Simulation summary

A zirconium–lanthanum defect pair (Zr_Hf–La_Hf) in monoclinic hafnium oxide in #14 (charge 0, spin 1/2, about C1 symmetry, nucleus: O with 2 Hf at 2.04 to 2.10 Å, 1 O at 2.09 Å and 1 La at 2.36 Å, with the most spin) was studied in hybrid DFT (HSE06), where its smallest-magnitude principal value of the ¹⁷O hyperfine tensor equals 23.9 MHz, its oxygen-17 hyperfine interaction tensor eigenvalue with the middle absolute value equals 25.4 MHz, its principal component of A(¹⁷O) with the largest absolute value equals -219 MHz and its core spin-polarisation contribution to A_iso(¹⁷O) equals 69.7 MHz.